According to DFT-HSE06, palladium replacing gallium in cubic GaAs (charge state -1) (remark: rough, as its electronic state depends on the k-points) has a radial distance R of the 4 nearest As atoms from Pd of 2.43 angstrom.